Calculated properties

- TaIrSi in F-43m: TPSS formation energy -0.6 eV per atom
- HgIn4Sb4S in R3m: optB88-vdW (remark: doubtful: it includes the strain energy of another functional's geometry) formation energy -0.1 eV per atom
- tetragonal BaMgO2 in P4/nmm: r2SCAN meta-GGA formation energy -2.8 eV per atom
- RbLiAg2Te2 in P-3m1: optB88-vdW formation energy -0.6 eV per atom
- monoclinic Nb4InGa in C2/m: DFT (PBEsol) formation energy -0.1 eV per atom
- SrGeSO6 in P312: DFT-LDA (remark: doubtful: it includes the strain energy of another functional's geometry) formation energy -2.1 eV per atom
- rhombohedral Mg6HgO7 in R-3m: WC formation energy -2.6 eV per atom
- cubic NbW2Mo in F-43m: HSE06 hybrid DFT formation energy -0.1 eV per atom